Compound; Symmetry; System; Method; Remark; Result
Sr2OsH6; Fm-3m; -; r2SCAN meta-GGA; -; a-axis length 7.617 angstrom
RhCoPt2; R-3m; -; HSEsol; -; theoretical E_gap 0.00 eV
Ga3TeSeS; -; 2D slab; HSE06 hybrid DFT; doubtful; E_vac − E_VBM 5.73 eV
Zr3Ti4As4; Immm; Ge-for-As substitution (Ge_As) (8-fold site), Ge doping level: 8.33%; r2SCAN meta-GGA; -; density of states within about 0.4 eV of the Fermi energy 0.635 states/eV per atom
Hf5Zn2Al; Fmmm; -; r2SCAN meta-GGA; -; density of states within about 0.4 eV of the Fermi energy 0.763 states/eV per atom
Ba3Sr3Ca; P63/m; -; r2SCAN meta-GGA; -; theoretical E_gap 0.00 eV
Na2Nb2Se3S; P3m1; -; PBEsol+DMFT; -; "maximum long-time d-shell magnetic moment in the paramagnetic phase 0.032 Bohr magnetons; largest equal-time local magnetic moment of any d shell 1.688 Bohr magnetons"
Ba2AgZn3; Fmmm; neutral Zn interstitial (Zn_i), 24-atom simulation cell; r2SCAN meta-GGA; -; density of states within about 0.4 eV of the Fermi energy 0.685 states/eV per atom